Simulation summary

Q: What does RPBE give for the (100) surface of nickel?
A: The d-band centroid of outermost-layer Ni measured from the Fermi level is -1.35 eV.

Task: estimate the r2SCAN+rVV10 result for bare NiSi(010), in the setting Pnma, whose b is the shortest axis (remark: the thin slab distorts; the surface is metastable, as it has a lower form).
Answer: d-band centroid of outermost-layer Ni measured from the Fermi level -1.93 eV